{"formula": "monoclinic HgCd2MgTe4", "sg": "Pm, no. 6", "xc": "PBEsol", "E_form [eV/atom]": -0.4}
{"formula": "tetragonal ordered GeAs0.25P0.75", "sg": "I4mm, no. 107", "xc": "r²SCAN", "E_form [eV/atom]": 0.1}
{"formula": "CuAu-ordered AgInSe2", "sg": "P-4m2", "xc": "r²SCAN", "E_form [eV/atom]": -0.5, "experimental value": "AgInSe2 (I-42d): formation enthalpy = -241.8 kJ/mol"}
{"formula": "monoclinic AlGaInSb3", "sg": "Cm, no. 8", "xc": "r²SCAN", "E_form [eV/atom]": -0.2}
{"formula": "trigonal Ga4In2PSb5", "sg": "P3m1, no. 156", "xc": "HSE06", "E_form [eV/atom]": -0.2}
{"formula": "trigonal Mo3TiCN3", "sg": "P3m1, no. 156", "xc": "r2SCAN+SOC", "E_form [eV/atom]": -0.7}
{"formula": "monoclinic BiBa2SbO2Te3", "sg": "Cm, no. 8", "xc": "MACE-MPA-0 (machine-learned potential)", "E_form [eV/atom]": -1.5}
{"formula": "trigonal PtTiNbSe6", "sg": "P3m1, no. 156", "xc": "optB88-vdW", "remark": "doubtful: it includes the strain energy of another functional's geometry", "E_form [eV/atom]": -0.8}